DFT results

compound & symmetry & functional & result \\
\hline
rhombohedral Cl8 K3 Mg1 Rb3 & R-3m & r2SCAN+rVV10 & electric field gradient (EFG) Vzz at rubidium nuclei -4.10 ×10²¹ V/m²; Rb quadrupolar asymmetry parameter ηQ 0.99; Rb quadrupolar coupling magnitude 13.2 MHz; max. NQR freq. (Rb) 7.63 MHz; electric field gradient (EFG) Vzz at potassium nuclei 1.66 ×10²¹ V/m²; K quadrupolar asymmetry parameter ηQ 0.50 \\
double perovskite NiMnIn2O6 & - & r2SCAN+U & electric field gradient (EFG) Vzz at nickel nuclei 3.23 ×10²¹ V/m²; Ni quadrupolar asymmetry parameter ηQ 0.22; Ni quadrupolar coupling magnitude 12.7 MHz; max. NQR freq. (Ni) 6.39 MHz; electric field gradient (EFG) Vzz at manganese nuclei -1.78 ×10²¹ V/m²; Mn quadrupolar asymmetry parameter ηQ 0.96 \\
monoclinic Ag1 Br5 Cu1 Na1 & C2/c & r2SCAN+U+rVV10 & electric field gradient (EFG) Vzz at copper nuclei -10.3 ×10²¹ V/m²; Cu quadrupolar asymmetry parameter ηQ 0.04; Cu quadrupolar coupling magnitude 54.8 MHz; max. NQR freq. (Cu) 27.4 MHz \\
triclinic C8H10CuN6S2 & P-1 & r2SCAN+rVV10 & electric field gradient (EFG) Vzz at copper nuclei -8.19 ×10²¹ V/m²; Cu quadrupolar asymmetry parameter ηQ 0.55; Cu quadrupolar coupling magnitude 43.5 MHz; max. NQR freq. (Cu) 22.8 MHz \\
ScRh4 & I4/m & r2SCAN & electric field gradient (EFG) Vzz at scandium nuclei 0.39 ×10²¹ V/m²; Sc quadrupolar asymmetry parameter ηQ 0.00; Sc quadrupolar coupling magnitude 2.10 MHz; max. NQR freq. (Sc) 0.449 MHz; electric field gradient (EFG) Vzz at rhodium nuclei 2.26 ×10²¹ V/m²; Rh quadrupolar asymmetry parameter ηQ 0.62 \\
La2IrAgC & P4/mmm & r2SCAN & electric field gradient (EFG) Vzz at lanthanum nuclei -26.9 ×10²¹ V/m²; La quadrupolar asymmetry parameter ηQ 0.34; La quadrupolar coupling magnitude 134 MHz; max. NQR freq. (La) 28.4 MHz; electric field gradient (EFG) Vzz at silver nuclei -4.14 ×10²¹ V/m²; Ag quadrupolar asymmetry parameter ηQ 0.00 \\
tetragonal Ge2 O8 Pa1 Y1 & I-4m2 & r2SCAN & electric field gradient (EFG) Vzz at yttrium nuclei 5.69 ×10²¹ V/m²; Y quadrupolar asymmetry parameter ηQ 0.00; electric field gradient (EFG) Vzz at protactinium nuclei -1.17 ×10²¹ V/m²; Pa quadrupolar asymmetry parameter ηQ 0.00 \\
tetragonal Hf10 Sb5 V1 & I422 & r2SCAN & electric field gradient (EFG) Vzz at vanadium nuclei 4.73 ×10²¹ V/m²; V quadrupolar asymmetry parameter ηQ 0.01; V quadrupolar coupling magnitude 5.94 MHz; max. NQR freq. (V) 1.27 MHz \\